Calculated properties

Ir7Ni [Fm-3m] (-1.5% uniaxial strain parallel to [110]) was studied in GGA-PBEsol, where its DOS within ~0.2 eV of EF equals 1.107 states/eV per atom, its spin polarisation of the electronic states near the Fermi level equals 2.33 %, its largest local spin magnetic moment μ_spin equals 0.848 Bohr magnetons, its elastic strain energy equals 5.783 meV per atom and its tension-positive uniaxial stress equals -8.987 GPa.
Hg2Ga3AlIn2 [Immm] was studied in r²SCAN, where its DOS within ~0.2 eV of EF equals 0.316 states/eV per atom.
Within GGA-PBEsol, ZrVMoGa4 [I-4m2] is found to have a DOS within ~0.2 eV of EF of 0.557 states/eV per atom.
ZrMn4In [F-43m] (magnetic configuration: parallel) was studied in TASK, where its DOS within ~0.2 eV of EF equals 0.789 states/eV per atom, its spin polarisation of the electronic states near the Fermi level equals -35.66 % and its largest local spin magnetic moment μ_spin equals 3.388 Bohr magnetons.
Within TM, Mo4Cr [I4/m] is found to have a DOS within ~0.2 eV of EF of 0.663 states/eV per atom.
Within vdW-DF-C09, RuPt2Ni2Ga5 [P4mm] (6 GPa) is found to have a DOS within ~0.2 eV of EF of 0.414 states/eV per atom.
Within r²SCAN, Ti6RuRh [I4/mmm] (with the lattice vectors of Zr6RuRh) is found to have a DOS within ~0.2 eV of EF of 1.469 states/eV per atom, a polycrystalline shear modulus in the Voigt-Reuss-Hill approximation of 29.02 GPa, a Young's modulus (Voigt–Reuss–Hill average) of 71.50 GPa, a C11 of 93.23 GPa, a C12 of 36.05 GPa and a C13 of 20.07 GPa.
Fe3Pt4Ga [Pmmm] was studied in HISS, where its DOS within ~0.2 eV of EF equals 0.227 states/eV per atom, its spin polarisation of the electronic states near the Fermi level equals -16.95 % and its largest local spin magnetic moment μ_spin equals 3.563 Bohr magnetons.
VCo [Pm-3m] (+3% uniaxial strain along [111]) was studied in r²SCAN, where its DOS within ~0.2 eV of EF equals 0.517 states/eV per atom, its mean Fermi speed equals 3.048 10⁵ m/s, its spin polarisation of the electronic states near the Fermi level equals 69.28 %, its largest local spin magnetic moment μ_spin equals 1.566 Bohr magnetons, its orbital magnetic moment μL of the most magnetic species equals 0.042 Bohr magnetons and its elastic strain energy equals 9.454 meV per atom.
Ag7In3 [C2/m] was studied in r²SCAN (remark: doubtful), where its DOS within ~0.2 eV of EF equals 0.250 states/eV per atom.
Within r²SCAN, Mo2FeB2 (molybdenum iron boride) [P4/mbm] (biaxial ε∥ = +2.4%, (110) plane) is found to have a DOS within ~0.2 eV of EF of 0.485 states/eV per atom, a spin polarisation of the electronic states near the Fermi level of 12.14 %, a largest local spin magnetic moment μ_spin of 2.330 Bohr magnetons, an elastic strain energy of 21.31 meV per atom and a half-trace of the in-plane stress tensor (compression negative) of 13.02 GPa.
Pb2SnHg2Te5 [R3m] was studied in r²SCAN, where its DOS within ~0.2 eV of EF equals 0.215 states/eV per atom.
CoCuSn [I4mm] (8 GPa) was studied in PBEsol+SOC, where its DOS within ~0.2 eV of EF equals 0.594 states/eV per atom, its largest local spin magnetic moment μ_spin equals 0.676 Bohr magnetons and its magnitude of the largest atomic orbital magnetic moment equals 0.071 Bohr magnetons.
CaLaSeS [P4mm] was studied in GGA-PBEsol, where its DOS within ~0.2 eV of EF equals 0.321 states/eV per atom, its polycrystalline shear modulus in the Voigt-Reuss-Hill approximation equals 39.02 GPa, its Young's modulus (Voigt–Reuss–Hill average) equals 98.69 GPa, its C11 equals 118.3 GPa, its C12 equals 72.44 GPa and its C13 equals 19.97 GPa.
Within PBEsol+SOC, ScPtAuCu [Pmmm] (biaxial ε∥ = +0.75%, (001) plane) is found to have a DOS within ~0.2 eV of EF of 0.692 states/eV per atom and a mean Fermi speed of 3.318 10⁵ m/s.
PrMnTiSn2 [I-4m2] was studied in PBEsol+SOC (remark: doubtful), where its DOS within ~0.2 eV of EF equals 1.989 states/eV per atom, its largest local spin magnetic moment μ_spin equals 2.910 Bohr magnetons and its magnitude of the largest atomic orbital magnetic moment equals 1.593 Bohr magnetons.
GeC (germanium carbide) [P3m1] ((0001) in-plane biaxial strain of -3%, no out-of-plane cell relaxation) was studied in LDA, where its DOS within ~0.2 eV of EF equals 0.181 states/eV per atom.
TiCoSi [P-62m] was studied in TM, where its DOS within ~0.2 eV of EF equals 0.695 states/eV per atom.
Within GGA-PBEsol, Ni2S3 (nickel(III) sulfide) [R-3] is found to have a DOS within ~0.2 eV of EF of 0.598 states/eV per atom, a polycrystalline shear modulus in the Voigt-Reuss-Hill approximation of 40.01 GPa, a Young's modulus (Voigt–Reuss–Hill average) of 104.7 GPa, a C11 of 192.2 GPa, a C12 of 84.52 GPa and a C13 of 58.82 GPa.
φ-AgIn2 was studied in GGA-PBEsol, where its DOS within ~0.2 eV of EF equals 0.389 states/eV per atom.
Experiment gives Fe3Ga (Fm-3m) an ordered moment of 2.18 μB (for Fe, 298 K, site D). D03 Fe3Ga was studied in r²SCAN, where its DOS within ~0.2 eV of EF equals 0.945 states/eV per atom, its mean Fermi speed equals 2.921 10⁵ m/s, its spin polarisation of the electronic states near the Fermi level equals -65.44 % and its largest local spin magnetic moment μ_spin equals 2.698 Bohr magnetons.
Within WC, B2 NiTi (16 GPa) is found to have a DOS within ~0.2 eV of EF of 1.268 states/eV per atom and a mean Fermi speed of 3.722 10⁵ m/s.
Mn2SeTe [Pmmn] (biaxial ε∥ = +3%, (001) plane) was studied in LAK (remark: not the ground state), where its DOS within ~0.2 eV of EF equals 0.062 states/eV per atom, its spin polarisation of the electronic states near the Fermi level equals 91.68 % and its largest local spin magnetic moment μ_spin equals 4.528 Bohr magnetons.
Within SG4, Ca2IrNi3P4 [P-4m2] (16 GPa) is found to have a DOS within ~0.2 eV of EF of 0.475 states/eV per atom.
Within GGA-PBEsol, UCuSn [P63/mmc] (biaxial ε∥ = +1%, (0001) plane) is found to have a DOS within ~0.2 eV of EF of 1.327 states/eV per atom, a spin polarisation of the electronic states near the Fermi level of 38.48 %, a largest local spin magnetic moment μ_spin of 2.057 Bohr magnetons, an elastic strain energy of 2.192 meV per atom and a half-trace of the in-plane stress tensor (compression negative) of 1.814 GPa.
Nb2TaMo6 [C2/m] was studied in MS2, where its DOS within ~0.2 eV of EF equals 0.498 states/eV per atom.
Au2Te2Se [C2/m] was studied in WC (remark: doubtful: the cells may differ in a second way, such as a distortion that only some of them made, so their differences needn't come from the stated change), where its DOS within ~0.2 eV of EF equals 0.498 states/eV per atom.
PdCoO2 delafossite (sheared by +1.5% between the [1-100] and [0001] axes) was studied in HSE12s, where its DOS within ~0.2 eV of EF equals 0.071 states/eV per atom, its elastic strain energy equals 0.510 meV per atom and its stress in shear equals 1.083 GPa.
Ti2V3Fe [R-3m] was studied in TM, where its DOS within ~0.2 eV of EF equals 0.941 states/eV per atom.
Within LDA, Pd6Cu2B [Fm-3m] (biaxial ε∥ = +2%, (001) plane) is found to have a DOS within ~0.2 eV of EF of 0.623 states/eV per atom.
MnAu6Ag2 [C2/m] was studied in MGGAC, where its DOS within ~0.2 eV of EF equals 0.272 states/eV per atom, its spin polarisation of the electronic states near the Fermi level equals 2.26 % and its largest local spin magnetic moment μ_spin equals 4.294 Bohr magnetons.
V2C (divanadium carbide) [I4/mcm] was studied in rev-vdW-DF2, where its DOS within ~0.2 eV of EF equals 0.481 states/eV per atom.